crystal  space group  system  theory  remark  result
amorphous InZnO_x (In/Zn = 1/2)  -  In atom (bonded to 4 O and 1 H; to 5 O without the defect; 1.86 Å from the defect) at an O vacancy with one H 2.9 Å away (charge -1; as H on metal; the missing O was bonded to 1 In and 3 Zn; the metals nearest to the vacant site are Zn at 1.5 Å, Zn at 1.6 Å, Zn at 1.9 Å, In at 2.7 Å and In at 2.9 Å)  HSE06 on r2SCAN geometries  such values missed their lab check, which had only other elements; a learned potential made the glass; metals trap two of the electrons, and in HSE06 such forms are almost never as stable as charge +1  ¹¹⁵In nuclear quadrupole coupling constant (C_Q) 241 MHz
ordered Hf0.5Zr0.5O2  Pc  Co(Hf) center, polar orthorhombic phase, Hf and Zr in alternate (001) planes, charge -2, spin 3/2, about C1 symmetry, nucleus: O with 2 Zr at 1.98 to 2.08 Å and 1 Co at 2.13 Å, 2.13 Å from the atom with the most spin, mean of 2 alike  HSE06  -  p-orbital spin population in the atom's PAW sphere 0.024 electrons
β-Si3N4(0001) with 6.0 NH2 and 6.0 NH per nm²  -  band of the Si-N stretch of NH2 bonded to Si (one mode per cell) at the reacting site after the step N-H* + SiMe3Cl → N-SiMe2Cl* + CH4, 1.5 nm² cell  HSE06-D3(BJ)  the product may have lower forms  mean bond length ⟨r⟩ of the stretching bonds 1.718 Å
bare monoclinic ZrO2(-111)  -  C atom (in C12H10Co2O6; bonded to O, C and 2 Co) of reacted dicobalt hexacarbonyl tert-butylacetylene (rearranged), coverage 0.75 per nm²  r2SCAN on r2SCAN+rVV10 geometries  other products may be lower; less sure, as electrons probably drifted into a level that the hole pulls down  C Bader charge (core-hole state, incl. hole charge) -0.20 e; ΔN_Bader of the adsorbate (core-hole state minus ground state, overestimates charge transfer) 0.19
bare Co(0001)  -  surface Co atom (bonded to 9 Co, and to N of the adsorbate; 0.2 Å above the adsorbate-free surface's top heavy atom) beside intact adsorbed BuNH2, coverage 1.19 per nm²  r2SCAN on r2SCAN+rVV10 geometries  -  Q_Bader of Co (ground state) 0.15 e; Co Bader charge (core-hole state, incl. hole charge) 0.04 e; ground-state μ_spin(Co) 1.81 Bohr magnetons; μ_spin(Co) with the core hole 0.55 Bohr magnetons
bare Cu(111) slab  -  C atom (bonded to H and 2 C; one of 2 alike) of intact adsorbed ScCp3, 1.14 nm⁻² coverage  r2SCAN ΔSCF on r2SCAN+rVV10 geometries  not checked against measurements; partly dissociated, with a bond stretched by over 18%  core-level C 1s binding-energy shift (relative to C bonded to H, 2 C and Sc in gaseous ScCp3, after adding the adsorbate-free surface's work function) -0.53 eV; initial-state part of the C 1s shift (relative to C bonded to H, 2 C and Sc in gaseous ScCp3, after adding the adsorbate-free surface's work function) 1.85 eV; final-state (screening) part of the C 1s shift (relative to C bonded to H, 2 C and Sc in gaseous ScCp3, after adding the adsorbate-free surface's work function) -2.38 eV
3R-molybdenum disulfide  -  Mn(i) center  r2SCAN+rVV10 with HSE06 band edges  a lower state may be missing; such peaks were too low in GaN  free-to-bound emission peak (radiative hole capture, initial q = +1) 0.86 eV
vitreous CaMgSi2O6  -  reaction Ca-O + NH3 → Ca-NH2 + H-O of one molecule with one Ca-O bond, at one 2.31 Å bond picked for a low transition state and for a low product, with the attacked Ca bonded to 6 O, and the leaving O to 1 Si and 2 Ca at angles of 108° and 132° to the bond, with the molecule beside it, before it reacts  r2SCAN+rVV10  a learned potential made the glass; other bonds change too  atoms-in-molecules (AIM) charge on the Ca undergoing attack 1.66 e; q_Bader(leaving O) -1.56 e; net Bader charge on the reacting molecule's N -1.38 e; Bader charge q(H) of the transferred atom 0.52 e
[Cd(H2PO4)(H2O)5]⁺(aq) + H2PO4⁻(aq) ⇌ [Cd(H2PO4)2(H2O)4](aq) + H2O  -  ligand, in any protonation state: phosphate  r2SCAN-D4/SMD//B3LYP-D4 with 12 explicit outer waters  the same calculation in ωB97M-V/SMD missed its lab check; the method's mean absolute error on like measurements is 2.9 log units  log10 K_assoc at T = 25 °C -0.2
ferroelectric LiNbO3  R3c  Bi on Li's site, in the growth that favours it most, with chemical potentials relative to the elements of 0 eV for Bi and -2.58 eV for Li  r2SCAN with HSE06 band edges  an unsure finite-size correction; not checked against measurements  charge-state +4 formation energy (EF at the VB maximum) -9.08 eV
added nickel atom in borosilicate glass with B:Si = 4:15  -  in charge state +1, EF = (E_VBM + E_CBM)/2, averaged over the most favourable site per cell  PBEsol on r2SCAN geometries  not checked against measurements; the glass is a bond-switching model  insertion energy relative to bulk Ni 3.15 eV; solution energy (atomic Ni reference) -2.31 eV
alpha-alumina  R-3c  (Ge(Al) + O(i)) complex, charge 0, spin 1/2, about C1 symmetry, nucleus: Al with 7 O at 1.85 to 2.15 Å, 1.87 Å from the atom with the most spin  HSE06  this charge is never the stable one; the isotropic part lacks core polarization  principal ²⁷Al hyperfine coupling of smallest magnitude -27.6 MHz; intermediate-magnitude principal value of the ²⁷Al hyperfine tensor -30.0 MHz; ²⁷Al principal hyperfine constant Aii (largest in magnitude) -31.1 MHz
amorphous In-Ga-Zn-O (In:Ga:Zn = 2:3:1)  -  O atom (bonded to 2 Ga and 1 Zn; 2.81 Å from the defect) at an O vacancy holding two H (charge 0; as two H on metals; the missing O was bonded to 1 In and 2 Ga; nearest metals Ga at 2.0 Å, In at 2.1 Å, Ga at 2.5 Å, In at 3.0 Å and Ga at 3.4 Å)  r2SCAN  not checked against measurements; a learned potential made the glass; with the core hole its sign may differ  ΔEB(O 1s, initial state) with respect to the pristine-film O average 0.14 eV; initial-state ΔBE(O 1s) vs. the same atom without the defect 0.11 eV
reaction Ti(N(CH3)2)2Cl2* → Ti(CH3NCH2)(N(CH3)2)Cl2* + H* on Al-terminated γ-TiAl(110) precovered with 3.7 CH3CH(CH2)CH3 per nm²  -  surface cell area 1.37 nm²  harmonic transition-state theory on RPBE//rev-vdW-DF2  the barrier may be too high, as the path starts above the reactants' lowest state; the surface itself rearranges; the layer rearranges into a higher form than its reference, and a lower one may exist; may include a further rebuilding of the surface; may be too fast, as any rise to the separated fragments isn't counted  log10 of the unblocked reaction probability per gas-surface encounter at 300 °C (no blocking by the layer) -36.2
surface step Rh(CH2CHCH2)3* + O* → Rh(CH2CHCH2)2* + CH2CH(CH2)O* on the (100) face of rhodium  -  -  RPBE//rev-vdW-DF2  this method puts whole depositions too far uphill; a bond is so stretched that an adsorbate may be little more than its pieces  surface reaction energy ΔE, each adsorbate in its own cell -0.23 eV
amorphous In-Ga oxide (In:Ga = 1:2)  -  O atom (bonded to 2 In and 2 Ga; 3.06 Å from the defect) at an O vacancy (charge +2; the missing O was bonded to 2 Ga; nearest metals Ga at 2.2 Å, Ga at 2.7 Å, Ga at 2.9 Å, In at 3.4 Å and In at 3.5 Å)  LAK on r2SCAN geometries  such values missed their lab check; a learned potential made the glass  ¹⁷O NMR quadrupolar coupling parameter C_Q 2.80 MHz
reaction Mo(CH2CHCH2)Cp(CO)2* → Mo(CH2CHCH2)Cp(CO)* + CO* on Mo(321) precovered with 1.8 CH2CHCH2 per nm²  -  surface cell area 1.67 nm²  rev-vdW-DF2  this method missed its lab check on clean surfaces' barriers; the layer rearranges into a higher form than its reference, and a lower one may exist; an adsorbate's ring lies on the surface, and has nearly left its metal; the search may have missed a lower arrangement of the layer  energy barrier for the surface reaction from the adsorbed initial state 0.42 eV
Co diffusion along the symmetric tilt grain boundary of hcp Ru with boundary plane (10-12) and tilt axis [1-210]  -  -  PBEsol  the same calculation in r2SCAN missed its lab check  activation energy for migration of the Co–vacancy pair on Ru sites along [1-210] 2.91 eV; activation energy for migration of the Co–vacancy pair on Ru sites along [10-1-1] 2.79 eV; Co interstitial(cy) migration barrier along [1-210] 0.75 eV
reaction Pt(MeCp)(CH3)* → Pt(MeCp)* + CH3* on Pt(111)  -  -  harmonic transition-state theory on rev-vdW-DF2  this method missed its lab check on barriers; an adsorbate's ring lies on the surface, and has nearly left its metal  base-10 logarithm of the forward reaction rate constant in s⁻¹ at 200 °C 6.9; base-10 logarithm of the forward reaction rate constant in s⁻¹ at 300 °C 8.0; base-10 logarithm of the forward reaction rate constant in s⁻¹ at 400 °C 8.7
hydroxylated m-HfO2(-111) slab with 2.3 singly coordinated and 2.3 bridge-bonded OH groups per nm² of surface  -  surface O atom (bonded to Hf, and to Sn of the adsorbate; level with the adsorbate-free surface's top heavy atom) beside the adsorbed product of the step O-H* + O-Sn(NMe2)3* → (O)2Sn(NMe2)2* + HNMe2 (earlier: Sn(NMe2)4 binds at O-H and loses NMe2 as HNMe2), 0.76 nm⁻² coverage  r2SCAN+rVV10  the product may have lower forms  interatomic distance between bonded O and Hf atoms 2.01 Å; length of the O-Sn bond to the adsorbed species 1.93 Å
a-SiO2 surface at a coverage of 4.1 OH/nm²  -  band of the bend of CH bonded to two C and Hf (mixed with the C-C stretch of CH bonded to two C and Hf; the 3rd highest in wavenumber of 6 such; 2 modes per cell) at the reacting site after the step O-H* + (O)2Hf(C5H5)(NMe2)* → (O)3Hf(C5H5)* + HNMe2 (earlier: HfCp(NMe2)3 binds at O-H and loses NMe2 as HNMe2, then the grafted group loses NMe2 as HNMe2 to another O-H), cell area 1.5 nm²  PBEsol  such values missed their lab check in r2SCAN+rVV10; one small patch, and a learned potential made the glass; the product may have lower forms  intensity-weighted harmonic frequency ΣI_iω_i/ΣI_i 1048 1/cm
initially bare Ir(100), after adsorbing 10.2 Cl per nm²  -  removal of one surface atom as IrCl(g), 1.18 nm² cell  r2SCAN+rVV10  not checked against measurements; an upper bound  removal energy at the easiest site found, with any ligands taken from the surface 7.13 eV
freestanding GeO2 thin film with (001) surfaces and 6 cation layers derived from the orthorhombic α-PbO2-type structure (Pbcn)  -  2×1 slab supercell, top and bottom each binding 2 H2O per 46 Å² cell, (hkl) in the 4.3 × 5.3 × 4.8 Å setting  one-shot HSE06 on r2SCAN+rVV10 orbitals and geometries  not checked against measurements; sensitive to the arrangement of H; the k-mesh can miss a band edge  electron affinity measured from the bulk EC to the mean of the two surface vacuum levels 4.52 eV
nonpolar layered hexagonal Al0.75Sc0.25N with its layers held flat and titanium substituting for 8.33% of the cations and carbon for 8.33% of the anions  -  stress-free, Al32Sc12Ti4C4N44 SQS supercell, one configuration  HSE06 on r2SCAN+rVV10 geometries  this method missed its lab check  calculated electronic band gap (counting any defect levels) 2.1 eV
amorphous GaZnO_x (Ga/Zn = 1/2)  -  Zn atom (with a share of the trapped electrons; neighbours O at 1.92, 2.02 and 2.26 Å; nearest metal Ga at 2.38 Å; 4.93 Å from the defect) at an O vacancy holding one H (charge -1; as H on metal; the missing O was bonded to 1 Ga and 2 Zn; nearest metals Zn at 1.3 Å, Zn at 2.0 Å, Ga at 2.7 Å, Ga at 3.2 Å and Ga at 3.4 Å)  LAK ΔSCF on r2SCAN geometries  not checked against measurements; a learned potential made the glass; metals trap two of the electrons, and in HSE06 such forms are almost never as stable as charge +1; without the cell's charged background, about 0.2 eV higher per unit of positive charge  EB(Zn 2p) − ⟨EB(Zn 2p, defect-free film)⟩ -0.26 eV
substitutional N on an O site with added H near the amorphous HfO2/amorphous In3GaZn2O8 interface  -  distance from interface 1 into the amorphous In3GaZn2O8: 2.6 Å  HSE06  one site in one model; not checked against measurements  Eb(H) at constant q = 0 (vs. free H atom, Eb > 0 means bound) 4.52 eV; energy gain on capture of a free H atom (positive if bound), Fermi level at the a-In3GaZn2O8 conduction band minimum 3.54 eV
amorphous In-Zn oxide (In:Zn = 5:1)  -  O atom (of a hydroxyl; neighbours Zn at 2.18 Å (which has 5 O), In at 2.27 Å (6 O), In at 2.37 Å (6 O); H at 0.970 Å; 0.97 Å from the defect) at interstitial H (charge -1; as a hydroxyl; nearest metals In at 2.4 Å, Zn at 2.5 Å, In at 2.7 Å, In at 2.9 Å and In at 2.9 Å)  r2SCAN  not checked against measurements; a learned potential made the glass; it may ionize in a larger cell; metals trap two of the electrons, and in HSE06 such forms are almost never as stable as charge +1; without the cell's charged background, about 0.2 eV higher per unit of positive charge; with the core hole its sign may differ  ΔEB(O 1s, initial state) with respect to the pristine-film O average 0.63 eV; initial-state ΔBE(O 1s) vs. the same atom without the defect 0.18 eV
bare W(110)  -  C atom (bonded to H and 2 C, and to W of the surface; one of 2 alike) of intact adsorbed Pt(MeCp)Me3, coverage 0.88 per nm²  PBEsol ΔSCF on r2SCAN+rVV10 geometries  its lab check passed, but had no case like this; partly dissociated, with a bond stretched by over 18%; at best metastable, as a reacted form is lower  C 1s binding energy (referenced to the Fermi level, calibrated to one measured line) 283.81 eV
O vacancy near the interface of SiO2 on the polar faces of 4H-SiC  -  3.5 Å into the amorphous SiO2 from interface 1, the Si face, (0001), of 4H-SiC against SiO2, total charge 0, reaction: Si-Si + a free H atom → Si• + H-Si, or a bridge of H  LC-ωPBE  one path at one site in one model; the start is hardly a minimum; the reactants have a lower arrangement; not checked against measurements  initial-state total energy relative to the neutral site and atomic H in vacuum 0.42 eV
the third transition state in the aqueous cleavage of the Zr-O bond of Zr(OH)3-OZr(OH)3 (a cluster model of ZrO2) by F⁻  -  1 further explicit water, etchant at 1 mol/L, a path on which the metal first binds the new group; at this point: Zr-O breaks  ωB97M-V/SMD//B3LYP-D4  -  Zr-O Wiberg bond order (bond to the leaving group) 0.10; IAO atomic charge at the Zr centre 1.77 e; IAO partial charge of the leaving oxygen atom -0.86 e
aqueous cleavage of the Si-O bond of Si(OH)3-OAl(OH)3⁻ (a cluster model of a silicate of Al) by F⁻  -  with 3 extra explicit water molecules and 1 M etchant, via an associative route  r2SCAN-D4/SMD//B3LYP-D4  this method missed its lab check; the change with temperature is unreliable; continuum solvation is poor at so high a charge; the metal has fewer neighbors than in many solids, so may react far more easily than its film; the metal may hold too few waters; forms with a further bridge, which can be much lower, were left out  common logarithm of the transition-state theory (TST) rate per bond per second in 1 molar etchant at 80 °C -1.1
bare AlN(10-10) surface  -  reaction H2O(g) → OH* + H* (dissociative adsorption; OH goes to the Al atom and H to the N atom) at two top atoms that face each other across a trough (bare Al and bare N), 1.23 nm² surface cell  RPBE//r2SCAN+rVV10  not checked against measurements  energy change on going from the separated reactants to the product -2.28 eV